Simulation summary

Q: What does DFT-r2SCAN give for Hf1 Pd4 Sb4 Ti2 (I4̄2m) (remark: signs depend on the cell's orientation)?
A: The piezoelectric strain coefficient (d14) is -1.8 pC/N and the piezoelectric strain coefficient (d36) is -0.9 pC/N.